DFT results

1. In₄CuNi (P4/mmm), at a pressure of 3 GPa: HSE06 volume 19.6 Å³/atom